DFT results

compound & symmetry & system & method & remark & result \\
\hline
ordered Mg0.5Zn0.5S & P-4m2 & interstitial H (H_i) & DD-RSH-CAM & - & charge-state transition level (+/-) referenced to the VBM 2.99 eV; charge-state transition level (+/-) under the CBM 1.72 eV \\
Hg2(AsO4)F & C2/c & F vacancy & DD-RSH-CAM & - & charge-state transition level (+/0) referenced to the VBM 3.72 eV; donor ionization energy (+/0) 0.03 eV \\
rhombohedral Sb2Te3 & R-3m & Zr on the Sb site (ZrSb) & r2SCAN+rVV10 with HSE06 band edges & - & charge-state transition level (+/0) referenced to the VBM 0.43 eV; donor ionization energy (+/0) 0.00 eV \\
Zn2SeS & R3m & Zn vacancy, site 3a at 0 0 0.49 & hybrid DFT (HSE06) & further charges may be stable & charge-state transition level (2+/-) referenced to the VBM 0.34 eV; charge-state transition level (2+/-) under the CBM 2.27 eV; charge-state transition level (-/2-) referenced to the VBM 0.68 eV; charge-state transition level (-/2-) under the CBM 1.93 eV \\
BaSi6ON8 & Imm2 & Ba vacancy & r2SCAN with HSE06 band edges & - & charge-state transition level (-/2-) referenced to the VBM 1.69 eV; charge-state transition level (-/2-) under the CBM 3.93 eV \\
BaCuScTe2Se & Cmcm & K on the Ba site (KBa) & hybrid DFT (HSE06) & - & acceptor ionization energy (0/-) 0.01 eV; charge-state transition level (0/-) under the CBM 1.00 eV \\
Ba2VN3 & Cmce & S on the N site (S_N), 8f (0, 0.1, 0.37) & hybrid DFT (HSE06) & further charges may be stable & charge-state transition level (+/0) referenced to the VBM 1.85 eV; donor ionization energy (+/0) 0.56 eV \\
rock-salt SrS & Fm-3m & interstitial Li & hybrid DFT (HSE06) & - & charge-state transition level (+/0) referenced to the VBM 3.39 eV; donor ionization energy (+/0) 0.05 eV \\
ordered BeSnAs1.5P0.5 & C2 & Al on the Sn site (AlSn) & hybrid DFT (HSE06) & - & acceptor ionization energy (0/-) 0.03 eV; charge-state transition level (0/-) under the CBM 1.33 eV \\
LuY3O6 & C2 & Mg on Lu's site, site 4c at 0.25 0.28 0.22 & DD-RSH-CAM & further charges may be stable & charge-state transition level (+/-) referenced to the VBM 2.20 eV; charge-state transition level (+/-) under the CBM 4.83 eV \\
Ruddlesden-Popper Ba2SnO4 & I4/mmm & Gd on the Ba site (GdBa) & r2SCAN with HSE06 band edges & 4f levels left out & charge-state transition level (+/-) referenced to the VBM 4.02 eV; charge-state transition level (+/-) under the CBM 0.35 eV \\
Mg6ZrO8 & Fm-3m & interstitial H (H_i) & DD-RSH-CAM & The perfect crystal gains by a distortion that a defect or a carrier set off in another calculation, so it is probably unstable at 0 K, and these numbers are for the undistorted form & charge-state transition level (+/-) referenced to the VBM 6.43 eV; charge-state transition level (+/-) under the CBM 1.70 eV \\
Cs3LiTi7O16 & P1 & native O interstitial (O_i) & r2SCAN with HSE06 band edges & - & charge-state transition level (2+/+) referenced to the VBM 0.79 eV; charge-state transition level (2+/+) under the CBM 3.77 eV; charge-state transition level (+/0) referenced to the VBM 1.49 eV; donor ionization energy (+/0) 3.07 eV; charge-state transition level (0/2-) referenced to the VBM 2.38 eV; charge-state transition level (0/2-) under the CBM 2.18 eV \\
KBePO4 & Pna21 & interstitial O & hybrid DFT (HSE06) & - & charge-state transition level (+/0) referenced to the VBM 1.31 eV; donor ionization energy (+/0) 5.90 eV; acceptor ionization energy (0/-) 3.58 eV; charge-state transition level (0/-) under the CBM 3.63 eV; charge-state transition level (-/2-) referenced to the VBM 4.39 eV; charge-state transition level (-/2-) under the CBM 2.82 eV \\
zinc-blende AlAs & - & O on the As site neighboring O on the As site (OAs–OAs) & hybrid DFT (HSE06) & the host may rearrange around O_As–O_As(0) & charge-state transition level (2+/0) referenced to the VBM 0.60 eV; charge-state transition level (2+/0) under the CBM 1.49 eV \\
ScInTe3 & Cmc21 & vacant Te site (VTe), Wyckoff position 4a (0, 0.06, 0.75) & DD-RSH-CAM & further charges may be stable & charge-state transition level (2+/0) referenced to the VBM 0.22 eV; charge-state transition level (2+/0) under the CBM 1.11 eV; charge-state transition level (0/2-) referenced to the VBM 1.22 eV; charge-state transition level (0/2-) under the CBM 0.11 eV \\
Cd2SiAs4 & Pnma & vacant As site (VAs), direct coordinates 0.1 0.25 0.96, Wyckoff symbol 4c & r2SCAN with HSE06 band edges & further charges may be stable & charge-state transition level (+/0) referenced to the VBM 0.10 eV; donor ionization energy (+/0) 0.68 eV; acceptor ionization energy (0/-) 0.25 eV; charge-state transition level (0/-) under the CBM 0.52 eV; charge-state transition level (-/2-) referenced to the VBM 0.49 eV; charge-state transition level (-/2-) under the CBM 0.28 eV \\
BN & F-43m & C on B's site next to Si on B's site & DFT (r2SCAN) & - & charge-state transition level (2+/0) referenced to the VBM 3.16 eV \\
Tl2HfSe3 & P21/m & Hf vacancy & r2SCAN+rVV10 with HSE06 band edges & further charges may be stable & charge-state transition level (0/4-) referenced to the VBM 0.12 eV; charge-state transition level (0/4-) under the CBM 0.91 eV \\
α-quartz SiO2 & - & As on the Si site neighboring C on the O site (AsSi–CO) & PBE0 & As_Si–C_O(+1) can rearrange into a lower defect; As_Si–C_O can rearrange into a lower defect & charge-state transition level (+/0) referenced to the VBM 3.39 eV \\
HgZn2Se3 & Cc & native Se interstitial (Se_i) & hybrid DFT (HSE06) & - & charge-state transition level (2+/+) referenced to the VBM 0.08 eV; charge-state transition level (2+/+) under the CBM 1.35 eV; charge-state transition level (+/0) referenced to the VBM 0.36 eV; donor ionization energy (+/0) 1.07 eV \\
Ga3AlSb4 & P-43m & Mg on Al's site & hybrid DFT (HSE06) & - & acceptor ionization energy (0/-) 0.02 eV; charge-state transition level (0/-) under the CBM 1.04 eV \\
C5H5AgClN3O3 & P21212 & vacant N site (VN), direct coordinates 0.07 0.65 0.17, Wyckoff symbol 4c & DD-RSH-CAM & - & charge-state transition level (+/0) referenced to the VBM 1.72 eV; donor ionization energy (+/0) 3.82 eV; acceptor ionization energy (0/-) 3.84 eV; charge-state transition level (0/-) under the CBM 1.71 eV \\
Pr5Si2O8(SeO3)3F & P-1 & vacant O site (VO), Wyckoff site 2i, x = 0.35, y = 0.69, z = 0.32 & hybrid DFT (HSE06) & further charges may be stable; 4f levels left out & charge-state transition level (2+/0) referenced to the VBM 3.51 eV; charge-state transition level (2+/0) under the CBM 2.07 eV \\
Sr3Ga4O9 & P-1 & native O interstitial (O_i) & r2SCAN with HSE06 band edges & further charges may be stable & charge-state transition level (+/0) referenced to the VBM 1.14 eV; donor ionization energy (+/0) 3.50 eV; charge-state transition level (0/2-) referenced to the VBM 2.62 eV; charge-state transition level (0/2-) under the CBM 2.02 eV \\
2H-WSe2 & P63/mmc & O on the Se site neighboring Ta on the W site (OSe–TaW) & hybrid DFT (HSE06) & - & acceptor ionization energy (0/-) 0.15 eV; charge-state transition level (0/-) under the CBM 1.30 eV \\
Hf3Ni4Bi4 & I-42m & vacant Hf site (VHf), Wyckoff position 4d (0, 0.5, 0.25) & r2SCAN with HSE06 band edges & further charges may be stable & charge-state transition level (-/3-) referenced to the VBM 0.33 eV; charge-state transition level (-/3-) under the CBM 0.23 eV; charge-state transition level (3-/4-) referenced to the VBM 0.48 eV; charge-state transition level (3-/4-) under the CBM 0.08 eV \\
chalcopyrite InAlAs2 & I-42d & Mg on In's site & hybrid DFT (HSE06) & - & acceptor ionization energy (0/-) 0.04 eV; charge-state transition level (0/-) under the CBM 1.60 eV \\
CaCuSb & P63/mmc & Li on the Ca site (LiCa) & hybrid DFT (HSE06) & - & acceptor ionization energy (0/-) 0.00 eV; charge-state transition level (0/-) under the CBM 0.29 eV \\
B-Ta2O5 & C2/c & interstitial Ru (Ru_i) & hybrid DFT (HSE06) & further charges may be stable & charge-state transition level (4+/3+) referenced to the VBM 1.73 eV; charge-state transition level (4+/3+) under the CBM 2.97 eV; charge-state transition level (3+/2+) referenced to the VBM 2.13 eV; charge-state transition level (3+/2+) under the CBM 2.57 eV; charge-state transition level (2+/0) referenced to the VBM 4.08 eV; charge-state transition level (2+/0) under the CBM 0.63 eV \\
Tb2S3 & Pnma & F on S's site, site 4c at 0.27 0.25 0.2 & DD-RSH-CAM & 4f levels left out & charge-state transition level (+/0) referenced to the VBM 1.47 eV; donor ionization energy (+/0) 0.02 eV \\
Li4UO5 & I4/m & Cl on the O site (ClO), Wyckoff position 8h (0.09, 0.71, 0) & r2SCAN with HSE06 band edges & - & charge-state transition level (+/0) referenced to the VBM 2.60 eV; donor ionization energy (+/0) 1.44 eV \\